DFT results

compound  symmetry  theory  remark  result
Tl3UI2F6  #12  r²SCAN+U  -  electron density of states mass 29 m_e; effective density of conduction states at 300 K 3.9e+21 per cm³; distance to the next conduction band of its spin 0.00 eV; distance to the conduction bottom of the other spin 0.05 eV; hole mass 0.65 m_e; hole density of states mass 0.88 m_e
Sr2MnS2F2  P-4m2  r2SCAN  -  field gradient Vzz (Sr) -1.10 ×10²¹ V/m²; field gradient's asymmetry (Sr) 0.15; quadrupole coupling size (Sr) 8.11 MHz; highest NQR line (Sr) 1.35 MHz; field gradient Vzz (Mn) 0.103 ×10²¹ V/m²; field gradient's asymmetry (Mn) 0.00
Mg2NiPdGa4  Amm2  r2SCAN  metallic, and in good metals electrons carry most of the heat  bulk over shear modulus 2.61; longitudinal sound speed 4.73 km/s; transverse sound speed 2.38 km/s; mean sound speed 2.67 km/s; Debye temperature 315 K; minimum lattice thermal conductivity 0.83 W/(m K)
CeNiGe  #194  r2SCAN  -  field gradient Vzz (Ni) 6.59 ×10²¹ V/m²; field gradient's asymmetry (Ni) 0.01; quadrupole coupling size (Ni) 25.8 MHz; highest NQR line (Ni) 12.9 MHz; field gradient Vzz (Ge) 2.12 ×10²¹ V/m²; field gradient's asymmetry (Ge) 0.08
HfMoAs4  #8  r2SCAN  -  mean Bader basin volume (Hf) 13.3 Å³; mean Bader basin volume (Mo) 14.4 Å³; mean Bader basin volume (As) 20.6 Å³
CaYPdZn  Amm2  r2SCAN  -  elastic constant (C44) 22.6 GPa; elastic constant (C55) 25.6 GPa; elastic constant (C66) 27.1 GPa
C12H26Br2N2O2  P-1  r²SCAN+rVV10  -  electrons per atom (filled shells, N 2p) 3.5; band centre from the valence band top (filled shells, N 2p) -7.43 eV; electrons per atom (filled shells, Br 4p) 5.7; band centre from the valence band top (filled shells, Br 4p) -0.30 eV
NdCo4B4  #86  r2SCAN  -  largest spin moment within a sphere without 4f moments 0.57 μB